Simulation summary

| Compound | Symmetry | Case | Theory | Remark | Result |
|---|---|---|---|---|---|
| Fm-3m Au(100)/Cmcm NbB(010) junction, lattice match 2 | - | - | r2SCAN+rVV10 | - | work of separation 3.60 J/m²; shortest distance across 2.67 Å; contact potential 1.09 eV |
| Fm-3m NaCl(110)/I4/mmm Bi2O2Se(103) heterointerface | - | - | r2SCAN+rVV10 with HSE06 band edges | - | valence offset (film less substrate) -2.82 eV; conduction offset (film less substrate) 2.92 eV |
| Ti5SnN2 | Cmmm | - | r²SCAN | - | magnetic moment 0.00 μB per atom |
| PbHfO4 | I41/a | - | r²SCAN | - | electronic permittivity by r2SCAN 5.91 |
| P63/mcm Ti5Si3(10-10)/R-3c InF3(10-14) interface | - | - | r2SCAN+rVV10 with HSE06 band edges | this method failed a lab check: a barrier's change between two metals on one substrate | electron barrier 1.08 eV; hole barrier 5.35 eV |
| Pnma ScAlO3(001)/P21/m HfS3(001) heterointerface | - | - | r2SCAN+rVV10 with HSE06 band edges | - | valence offset (film less substrate) -0.375 eV; conduction offset (film less substrate) 4.22 eV |
| Fm-3m KCl(100)/F-43m GaSb(110) heterointerface, lattice match 2 | - | - | r2SCAN+rVV10 with HSE06 band edges | - | valence offset (film less substrate) -2.86 eV; conduction offset (film less substrate) 3.12 eV |
| Fm-3m Au(100)/I4/mmm SnF4(001) interface | - | - | r2SCAN+rVV10 with HSE06 band edges | this method failed a lab check: a barrier's change between two metals on one substrate | electron barrier 0.0428 eV; hole barrier 5.50 eV |
| Zn2GaTaN4 | I-42m | - | r²SCAN | - | volume 12.2 Å³ per atom |
| P63/mmc MoSe2(0001)/R-3m MgB9N(10-11) heterointerface, lattice match 2 | - | - | r2SCAN+rVV10 with HSE06 band edges | - | valence offset (film less substrate) -0.0427 eV; conduction offset (film less substrate) -0.995 eV |
| Cmc21 Si2N2O(110) on P63mc GaN(10-10) | - | - | r2SCAN+rVV10 with HSE06 band edges | - | valence offset (film less substrate) -0.278 eV; conduction offset (film less substrate) 3.17 eV |
| I4/mmm In(001)/R-3m Ba2PCl(10-14) junction | - | - | r2SCAN+rVV10 | this method failed a lab check: work of separation | work of separation 0.800 J/m² |
| P42/mnm GeO2(110)/I-42d CuGaSe2(101) junction | - | - | r2SCAN+rVV10 | - | work of separation 0.787 J/m²; shortest distance across 1.96 Å; interface dipole 0.601 eV |
| Fm-3m HfN(100)/Pmc21 AlGaN2(010) [wurtzite (10-10)] junction | - | - | r2SCAN+rVV10 | this method failed a lab check: work of separation | work of separation 2.83 J/m² |
| Th4Cr2Ni2Si6CSe2 | I4/mmm | - | r²SCAN | - | formation energy -0.91 eV per atom |
| Fm-3m NaCl(100) on P-3m1 Ho2O2Se(01-11) | - | - | r2SCAN+rVV10 with HSE06 band edges | 4f levels left out | valence offset (film less substrate) -2.98 eV; conduction offset (film less substrate) 0.740 eV |
| P63/m Si3N4(0001)/F-43m AlP(111)A heterointerface | - | - | r2SCAN+rVV10 with HSE06 band edges | - | valence offset (film less substrate) -0.120 eV; conduction offset (film less substrate) 3.41 eV |
| NbW9 | P-1 | (011) surface plane | r²SCAN | - | surface energy 3.77 J/m² |
| zirconium monotelluride | I41md | partner: sapphire(0001) | r2SCAN+rVV10 | - | work of adhesion to sapphire(0001) by r2SCAN+rVV10 2.37 J/m²; wetting ratio with sapphire(0001) by r2SCAN+rVV10 0.82 |
| Fm-3m BaF2(110) on P2/c ScTaO4(110) | - | - | r2SCAN+rVV10 | - | work of separation 0.666 J/m²; shortest distance across 2.05 Å; interface dipole -1.80 eV |
| Rb2CaHf3O8 | R-3m | - | r²SCAN | - | magnetic moment 0.00 μB per atom |
| Pbam Y4C5(110)/Fm-3m NaH(100) junction | - | - | r2SCAN+rVV10 | this method failed a lab check: work of separation | work of separation 0.804 J/m² |
| Amm2 KNbO3(010) on Pnma LaGaO3(100) | - | - | r2SCAN+rVV10 with HSE06 band edges | - | valence offset (film less substrate) -0.160 eV; conduction offset (film less substrate) -2.37 eV |
| P42/mnm SnO2(101) on R-3 CaSnO3(0001) | - | - | r2SCAN+rVV10 | - | work of separation 0.818 J/m²; shortest distance across 2.38 Å; interface dipole 1.79 eV |